- α-quartz silicon dioxide (space group P3$_{2}$21), Si vacancy paired with an interstitial Li atom, charge -2, spin 1/2, about C1 symmetry, nucleus: O with 1 Si at 1.59 Å and 1 Li at 1.86 Å, 2.32 Å from the atom with the most spin: DD-PBE0 on HSE06 geometries (remark: HSE06, which gave the structure, may spread the hole too far) a$_{iso}$(¹⁷O) -102 MHz, axial component of the ¹⁷O hyperfine tensor, (A∥ − A$_{iso}$)/2 -44.0 MHz, ¹⁷O quadrupole coupling constant -5.07 MHz, Voronoi spin population of the atom 0.270 electrons
- monoclinic hafnia, Si-for-Hf substitution paired with the O vacancy, charge +1, spin 1/2, on the O site with 3 Hf at a mean 2.08 Å, about C1 symmetry, nucleus: O with 1 Si at 1.72 Å and 3 Hf at 2.23 to 2.58 Å, 3.86 Å from the atom with the most spin: hybrid DFT (HSE06) (remark: this charge is never the stable one) a$_{iso}$(¹⁷O) -20.8 MHz, axial component of the ¹⁷O hyperfine tensor, (A∥ − A$_{iso}$)/2 -4.31 MHz, ¹⁷O quadrupole coupling constant -4.02 MHz, quadrupole asymmetry parameter 0.46, Voronoi spin population of the atom 0.071 electrons, l = 0 projected spin population in the atom's PAW sphere 0.002 electrons
- α-aluminum oxide, C-for-Al substitution paired with an interstitial H atom, charge +1, spin 1/2, about C1 symmetry, nucleus: O with 1 C at 1.38 Å and 3 Al at 1.97 to 2.17 Å, 1.38 Å from the atom with the most spin: PBEsol on HSE06 geometries (remark: this charge is never the stable one) a$_{iso}$(¹⁷O) -11.3 MHz, axial component of the ¹⁷O hyperfine tensor, (A∥ − A$_{iso}$)/2 -14.1 MHz, ¹⁷O quadrupole coupling constant -8.51 MHz, Voronoi spin population of the atom 0.077 electrons